AuSn$_4$InSb$_4$ (P2) by PET-OMat-S (machine-learned potential) (remark: without LO-TO splitting) → ω$_{max}$(Γ) 127 cm-1
Hg$_2$InBi$_5$ (Cm) by PBEsol → V/N 29 Å³ per atom
NbCo$_3$Ge$_2$ (P6$_3$/mmc) by MACE-MPA-0 (machine-learned potential) (remark: without LO-TO splitting) → ω$_{max}$(Γ) 273 cm-1
La$_3$Pd$_2$ (I4/mmm) by LDA (remark: doubtful: it includes the strain energy of another functional's geometry) → ΔE$_f$ -0.5 eV/atom
Pb$_4$GeSi$_7$ (P3m1), at 8 GPa by PBEsol (remark: doubtful: it relaxed to a cell whose proportions differ from the given one's by over 8%) → near-Fermi-level density of states (DOS, window half-width ≈ 0.4 eV) 0.420 states/eV per atom
TaNbPd$_4$ (Cmmm), -1% equibiaxial strain in (001) by r2SCAN → V/N 16 Å³ per atom
Fe6InSb (P4/mmm), +3.6% biaxial strain in the (001) plane, other dimensions held by LDA → magnetic moment 1.6 μB per atom
Ta$_3$Pd (Cmmm) by EAM (force field) (remark: doubtful: it relaxed to a cell whose proportions differ from the given one's by over 8%) → compression modulus 176 GPa
YLaAl$_4$ (F$\bar{4}$3m) by r2SCAN → ΔE$_f$ -0.5 eV/atom
ZrTe (P-6m2), -1.2% uniaxial strain along [11-20] by HSE06 → near-Fermi-level density of states (DOS, window half-width ≈ 0.2 eV) 0.094 states/eV per atom
Ta$_2$ZrS$_2$Se$_4$ (P3m1) by HSE06+D3(BJ) (remark: doubtful: it includes the strain energy of another functional's geometry) → ΔE$_f$ -1.1 eV/atom
AlCrNi$_2$C (P4/mmm) by PET-OMat-S (machine-learned potential) → compression modulus 196 GPa
Zn$_2$Ge$_3$O$_8$ (C2/m) by LDA → conduction-band effective mass 0.27 mₑ
MoTaS$_2$Se$_2$ (P$\bar{6}$m2) by optB88-vdW (remark: doubtful: it includes the strain energy of another functional's geometry) → ΔE$_f$ -1.0 eV/atom
CsNaZnS$_2$ (C2/c), uniaxial strain ε = +3% along [100] by PBEsol → V/N 26 Å³ per atom
Nb6MoNi5 (Immm) by MACE-MPA-0 (machine-learned potential) → ΔE$_f$ -0.1 eV/atom